Task: estimate the GGA-PBEsol result for LiAgO2 (C2/c).
Answer: minimum optical phonon frequency ω_min at the Γ point (imaginary modes negative) 103.5 cm^-1, mean clamped-ion dielectric constant 6.947 and directionally averaged long-wavelength refractive index 2.636

Task: estimate the r2SCAN+SOC result for MgCd4S3Te2 (R3m) (remark: doubtful: it includes the strain energy of another functional's geometry).
Answer: E_f -0.77 eV atom⁻¹

Task: estimate the PET-OMat-S (machine-learned potential) result for CuGa3P2S2 (P-4m2) (remark: without LO-TO splitting).
Answer: highest phonon wavenumber at q = 0 (without LO–TO splitting) 368 cm^-1

Task: estimate the r2SCAN+D3(BJ)-ATM result for ordered Mg0.75Zn0.25S (P-43m).
Answer: mean clamped-ion dielectric constant 4.135, directionally averaged long-wavelength refractive index 2.034 and linear birefringence (e-ray index minus o-ray index) 0.000